DFT results

According to PBE, neutral H at an interstitial site in Bi₃As₅ in R3m (32 atoms per supercell) has a greatest distance moved by any host atom of 0.455 Å.
According to PBE, PtSSe in C2/m has a near-Fermi-level density of states (DOS, window half-width ≈ 0.4 eV) of 0.184 states/eV per atom.
At the PBEsol level, the (100) surface of WMo5 in C2/m (15.4 Å film) shows a specific surface energy of 3.27 J/m².
At the PET-OMat-S (machine-learned potential) level, D019 Mg₃Sn shows a bulk elastic modulus of 42 GPa.
According to PBEsol, PbSi₃C₄ in P3m1 (remark: doubtful) has a mean clamped-ion dielectric constant of 8.782 and a n_avg (long-wavelength limit, mean over directions) of 2.963.
At the PBEsol level, a neutral Re vacancy in ReRu in R-3m (32-atom cell) shows a near-Fermi-level density of states (DOS, window half-width ≈ 0.4 eV) of 0.989 states/eV per atom.
According to PET-OMAD-S (machine-learned potential), the (100) InAgTe₂ surface in P4̄2₁m (3.7 Å thick layer) has a specific surface energy of 0.30 J/m².
At the PBE+D3(BJ) level, a neutral missing Rb atom in vacancy-ordered double perovskite rubidium hexachlorostannate (36-atom simulation cell, with respect to the elemental phases) (remark: doubtful: it includes the strain energy of another functional's geometry) shows an energy of formation of 5.84 eV.
At the PBE level, the (11-20) surface of Pb2SSe in R-3m (4.2 Å film) shows an electron affinity of 2.94 eV.
At the PBE+D3 level, the (101) surface of KAlTe2 in I4/mcm (8.0 Å film) (remark: doubtful: it includes the strain energy of another functional's geometry) shows a specific surface energy of 0.48 J/m².
At the PET-OMat-S (machine-learned potential) level, neutral interstitial Si in Mg₆SiGe₂ in Immm (36-atom simulation cell, with respect to the elemental phases) shows an energy of formation of 2.06 eV.
At the PBEsol level, C substituting for N in WMoN2 in P63/mmc (1 in 16) shows a near-Fermi-level density of states (DOS, window half-width ≈ 0.4 eV) of 0.354 states/eV per atom.
According to SCAN, Bi substituting for Sn in Mg2SnSe3 in Immm (1 in 5) (remark: doubtful: it includes the strain energy of another functional's geometry) has a ΔE_sub of 1.44 eV.
According to PBE+D3(BJ), a neutral missing S atom (next to 3 Zr) in ZrTiS₄ in P3̄m1 (24 atoms per supercell) (remark: doubtful: the moment doesn't fit the electron count, so bands are partly filled on this k-mesh) has a total magnetization of the cell of 1.062 μ_B and a maximum spin magnetic moment on a single atom of 0.127 μ_B.
At the PBEsol level, the (101̄0) ScNbInC surface in P6₃mc (11.3 Å thick layer) (remark: doubtful: it includes the strain energy of another functional's geometry) shows a specific surface energy of 2.40 J/m².
According to PBEsol, neutral interstitial K in K₂Ag₂SeTe in P4mm (24 atoms per supercell) has a calculated largest energy gap near the Fermi level of 0.564 eV and a calculated HOMO-LUMO gap of 0.000 eV.
At the PBE level, ZnTlGaO₄ in R3m shows an a of 3.433 Å and a c of 26.33 Å.
According to r²SCAN, LaAc₃ in Pm3̄m has a mass density of 7.757 g/cm3, an average nearest-neighbour interatomic distance of 3.959 Å, an a of 5.599 Å, a mean separation ⟨d⟩ between actinium and its 12 closest neighbors of 3.959 Å and a mean separation ⟨d⟩ between lanthanum and its 12 closest neighbors of 3.959 Å.
At the PET-OMat-S (machine-learned potential) level, Ge₂BiSbTe₅ in Cm (remark: without LO-TO splitting) shows a top zone-centre optical mode of 168 cm⁻¹.
According to PBE, the (112̄0) GaAlAs₂ surface in P3m1 (10.0 Å thick layer) has a calculated band gap Eg of 1.30 eV.
According to r²SCAN, GaAlBiAs in I2₁2₁2₁ (remark: doubtful: it includes the strain energy of another functional's geometry) has a heat of formation of -0.24 eV/atom.
According to RPBE, N substituting for O (next to 1 Ti and 2 Zr) in ZrTiO4 in Pmc21 (1 in 16) has a total magnetization of the cell of 1 μ_B and a maximum spin magnetic moment on a single atom of 0.731 μ_B.
At the PBE0@PBE level, the (0001) phenacite-type germanium nitride surface (7.8 Å thick layer) shows a calculated band gap Eg of 2.51 eV.
According to AM05, a F dopant on an O site (6-fold site) in NaTi₂O₃ in P3̄m1 (x_F = 16.7%) has a near-Fermi-level density of states (DOS, window half-width ≈ 0.4 eV) of 0.573 states/eV per atom.